Computed values

We ran PBEsol on the (0001) Ti3C surface in R-3m and found that its E_vac − E_F is 4.63 eV.
We ran r2SCAN on the (001) ThRu2Si2 surface in I4/mmm and found that its E_vac − E_F is 2.36 eV.
We ran r2SCAN on the (101) MgBeGa surface in Pnma and found that its E_vac − E_F is 3.65 eV.
When the (0001) surface of LiNi2Sn2 in P-3m1 (no spin) is calculated with r2SCAN, the E_vac − E_F is 4.52 eV.
We ran r2SCAN on the (010) La2Th3O surface in C2/m and found that its E_vac − E_F is 2.83 eV.
We ran r2SCAN on the (201) Sr2Pt surface in Pnma and found that its E_vac − E_F is 2.78 eV.
When the (10-12) TiWC2 surface in P63/mmc is calculated with r2SCAN, the E_vac − E_F is 4.08 eV.
We ran r2SCAN on the (210) surface of W3Al in Pm-3n and found that its E_vac − E_F is 4.60 eV.